Calculated properties

The La_Zr-V_O associate in baddeleyite (zirconium oxide) (charge -2, spin 1/2, on the O site with 3 Zr at a mean 2.09 Å, about C1 symmetry, nucleus: Zr with 6 O at 2.05 to 2.35 Å, 3.31 Å from the atom with the most spin) was studied in r2SCAN on HSE06 geometries (remark: hardly checked against measurements for such a metal; the orbital term is left out, and may be large; the isotropic part lacks core polarization; in a test radical the isotropic part was over 25% off the all-electron value), where its axial ⁹¹Zr hyperfine coupling b (A∥ = a + 2b) equals 3.08 MHz.